* SbI2 (Fd-3m, no. 227): r2SCAN+rVV10 magnetization M 0.0 Bohr magnetons per atom
* magnesium molybdate (R-3c, no. 167): r²SCAN magnetization M 0.0 Bohr magnetons per atom
* MgZn3Si3As6Se (R3, no. 146): r2SCANh magnetization M 0.0 Bohr magnetons per atom
* RbSbS2 (Cc, no. 9): r2SCAN+rVV10 magnetization M 0.0 Bohr magnetons per atom
* ThNi2Si2 (I4/mmm): r²SCAN magnetization M 0.0 Bohr magnetons per atom
* MgTi6In (Fm-3m, no. 225): GGA-PBEsol magnetization M 0.0 Bohr magnetons per atom
* Zn2Pt2SnO8 (Pnnm, no. 58): HSEsol magnetization M 0.0 Bohr magnetons per atom
* LiCu2InS4 (I-4): r2SCAN+rVV10 (remark: the magnetic order is undecided) magnetization M 0.1 Bohr magnetons per atom
* YOsGe (Pnma, no. 62): r²SCAN magnetization M 0.0 Bohr magnetons per atom
* TaAsS (Immm): r2SCAN+rVV10 magnetization M 0.0 Bohr magnetons per atom
* YAg3OBr3Cl (P4/nmm, no. 129): r²SCAN magnetization M 0.0 Bohr magnetons per atom
* CeTh4O10 (I4/mmm, no. 139): HSE magnetization M 0.0 Bohr magnetons per atom
* LiCuBe6Al (P3m1, no. 156): r²SCAN magnetization M 0.0 Bohr magnetons per atom
* NbMoO4 (Pbcn): r2SCAN+U magnetization M 0.0 Bohr magnetons per atom
* CaMg2Sb2 (Fdd2): r2SCAN+rVV10 magnetization M 0.0 Bohr magnetons per atom
* ScB12 (Fm-3m): r²SCAN magnetization M 0.0 Bohr magnetons per atom
* θ-CuGa2 (P4/mmm): r²SCAN magnetization M 0.0 Bohr magnetons per atom
* Mg2OS (Pmmn, no. 59): r²SCAN magnetization M 0.0 Bohr magnetons per atom
* AgThNTe (P4/nmm, no. 129): r²SCAN magnetization M 0.0 Bohr magnetons per atom
* PON (I41/a): r²SCAN magnetization M 0.0 Bohr magnetons per atom
* Ba10O9 (P4/mmm, no. 123): r2SCAN+rVV10 magnetization M 0.0 Bohr magnetons per atom
* zirconium nitride (P-3m1, no. 164): r2SCAN+rVV10 magnetization M 0.0 Bohr magnetons per atom
* Li2PdPt (P-6m2, no. 187): r²SCAN magnetization M 0.0 Bohr magnetons per atom
* copper ditelluride (P-3m1, no. 164): r2SCAN+D4 magnetization M 0.0 Bohr magnetons per atom